DFT results

| formula | space group | functional | remark | result |
|---|---|---|---|---|
| orthorhombic Ba2HfSe3S | No. 71 | r²SCAN+rVV10 | - | E_hull 24 meV atom⁻¹; E_coh 5.32 eV per atom; mass density 5.78 g/cm³; formation energy per atom including spin-orbit coupling -2.126 eV per atom |
| tetragonal Na3MnH8 | No. 121 | r2SCAN meta-GGA | - | K/G 1.71; speed of longitudinal sound waves 5.78 km s⁻¹; shear sound velocity 3.31 km s⁻¹; average sound velocity 3.68 km s⁻¹; Debye characteristic temperature 531 K; glass limit of κ_lat 1.6 W/m-K |
| orthorhombic Sr3CaGa2 | No. 71 | r2SCAN meta-GGA | - | maximum ρλ over the transport axes 242 ×10⁻¹⁶ Ω m²; current spin polarisation P 24 % |
| RhCu14Zn | Amm2 | r2SCAN meta-GGA | - | atomic volume 11.7 Å³ per atom |
| SrMnAl3 | Pm-3m | r2SCAN meta-GGA | - | Mn–Al nearest-neighbor distance 2.36 Å; Sr–Al nearest-neighbor distance 3.34 Å |
| B-type Sm2O3 | - | r²SCAN shifted to the HSE06 gap | - | n (λ = 589 nm, E at 14° to a) 2.00; n (λ = 589 nm, E at 24° to c) 2.04; real part of the refractive index for E ∥ b at 589 nm 2.05 |
| trigonal NaAgRuF6 | No. 163 | r2SCAN meta-GGA | - | valence-band hole effective mass within the ab plane 3.8 m0; c-axis hole mass mh,c 4.0 m0 |
| triclinic Tl2MnInO6 | No. 1 | r2SCAN meta-GGA | - | net magnetization 0.00 μB per atom |
| Hf3Ru4Ge | Pmmm | r2SCAN meta-GGA | - | G-modulus 109 GPa; Young modulus 280 GPa; Poisson coefficient 0.28; mass density 13.1 g/cm³; bulk modulus −V(∂P/∂V) 216 GPa; universal anisotropy factor AU 0.15 |
| hexagonal La4MgSi3O13 | No. 173 | r2SCAN meta-GGA | - | electron density-of-states effective mass 0.93 m0; conduction band effective density of states Nc at 300 K 2.2e+19 cm^-3; spacing of the two lowest CBs 0.21 eV; mh* 6.2 m0; valence band DOS mass 9.1 m0; effective density of states for holes at T = 300 K 6.9e+20 cm^-3 |
| monoclinic BaPd3Sb2 | No. 12 | r2SCAN meta-GGA | - | ΔHf -0.73 eV per atom |
| tetragonal Ir4InSn6 | No. 121 | r2SCAN meta-GGA | - | Ir–Sn nearest-neighbor distance 2.60 Å; Ir–In nearest-neighbor distance 3.13 Å |
| triclinic Na4NiPoO6 | No. 2 | r²SCAN+U | - | magnitude of the Ni spin magnetic moment with spin-orbit coupling 1.70 μ_B; total spin moment (SOC included) 2.00 μB per formula unit |
| monoclinic NbPd2Pt4 | No. 12 | r2SCAN meta-GGA | - | maximum ρλ over the transport axes 17.5 ×10⁻¹⁶ Ω m² |
| orthorhombic SrCrN2 | No. 64 | r2SCAN meta-GGA | - | theoretical energy gap 0.00 eV |
| trigonal Sc3CoIr2 | No. 164 | r2SCAN meta-GGA | metallic, and in good metals electrons carry most of the heat | K/G 2.04; speed of longitudinal sound waves 5.04 km s⁻¹; shear sound velocity 2.75 km s⁻¹; average sound velocity 3.06 km s⁻¹; Debye characteristic temperature 360 K; glass limit of κ_lat 0.91 W/m-K |